Calculated properties

## Ge2Sb4SeTe7 (space group Pm), +1.12% shear strain between [010] and [001]
B3LYP results
remark: doubtful
calculated band gap: 0.82 eV

## Cu2PtNiAl4 (space group P4/mmm)
optPBE-vdW results
density of states within about 0.4 eV of the Fermi level: 0.237 states/eV per atom

## PtSnHfTe6 (space group Cm)
DFT (PBEsol) results
density of states within about 0.2 eV of the Fermi level: 0.322 states/eV per atom

## SnMo4V (space group Cmmm)
TASK results
density of states within about 0.2 eV of the Fermi level: 0.880 states/eV per atom

## Al2SSe2 (space group P-3m1)
hybrid DFT (HSE06) results
calculated smallest direct gap: 2.058 eV

## Mg2Sc6O (space group Fm-3m), -3.6% biaxial strain in the (001) plane, other dimensions held
MACE-MPA-0 (machine-learned potential) results
energy relative to the unstrained cell: 27.32 meV/atom
mean in-plane stress, positive in tension: -6.153 GPa

## Ta3Ti3Ir2 (space group R32)
DFT (r2SCAN) results
density: 13.72 g/cm³
mean distance to the nearest neighbour: 2.602 Å
lattice constant a: 7.148 Å
lattice constant c: 8.784 Å
mean distance from the Ta site to its 14 nearest neighbours: 2.942 Å

## Ru8Si (space group I4/mmm)
v2-sregTM results
calculated band gap: 0.00 eV